Calculated properties

| Formula | Space group | System | Functional | EA [eV] | observed |
|---|---|---|---|---|---|
| wurtzite indium phosphide | - | (101̄0) face, 7.3 Å film | PBEsol | 4.0 | InP (F-43m): electron affinity 4.4 eV (300 K) |
| zircon-type LuVO4 | I41/amd | (110) surface, 5.0 Å film | r2SCAN | 4.5 | - |
| MgZnF₄ | Cmmm | (100) face, 13.4 Å film | PBE | 4.7 | - |
| Cd₂HgSTe₂ | Imm2 | (010) face, 4.5 Å film | LDA | 4.2 | - |